First-principles data

Σ9(114) molybdenum grain boundary with oxygen in interstice 1 and carbon in interstice 3; r²SCAN; segregation energy per defect: -1.96 eV; interfacial energy of the grain boundary: -0.869 J/m^2; excess volume: 0.730 Å; area-specific resistance: 1.163 fΩ m²
C jump along the O-Si⁴⁺-O unit at site 31, with Si-O-Si angles of 161° and 148°, in model A of the Si(001)/SiO₂ interface strained by -4.0%; PET-MAD (a learned potential); reaction energy ΔE for the diffusion step: 0.491 eV; Em: 1.57 eV
the insertion of SiHCl into H3Si-SiH3; CCSD(T) at the basis limit; activation barrier for insertion: 22.90 kJ mol⁻¹; energy change of the reaction: -186.19 kJ mol⁻¹; singlet–triplet splitting of the attacking species: 148.18 kJ mol⁻¹
Zn diffusing via the O-Si⁴⁺-O path in amorphous SiO₂ at a strain of +4.0% (model A, site 80, Si-O-Si bond angles of 138° and 171°); r2SCAN (CP2K, on a learned potential's structure); E_form vs. the atom in crystalline Si: 1.64 eV; reaction energy ΔE for the diffusion step: 0.308 eV
O adsorbed on monolayer Pd on Os(0001) under -1.5% strain; r2SCAN (VASP); O adsorption energy at 1/4 ML coverage: -1.05 eV; adsorption energy of oxygen on increasing the coverage from 1/4 to 1/2 ML: -0.00099 eV; differential O chemisorption energy (1/2 → 1 ML): 1.18 eV; work function change at 1/4 ML: 1.15 eV; perpendicular O vibrational frequency at 1/4 ML: 468 cm^-1
O adsorbed on monolayer Fe on Ni(111) under +2% strain; r2SCAN (our DFT code) (remark: may be unconverged); work function change at 1/4 ML: 0.52 eV
P for Si in plane 3 (site 1, with 4 Si as neighbours) at a contact of amorphous Ti0.33Si0.67 on Si, sample 2; PET-MAD (a learned potential, unrelaxed); segregation energy with respect to a bulk site: -0.199 eV
insertion of AlCl into the F₃Si–NH₂ bond; MP2 (PySCF); precursor complex binding energy: 14.13 kJ mol⁻¹; activation barrier for insertion: 81.08 kJ mol⁻¹; energy change of the reaction: -73.86 kJ mol⁻¹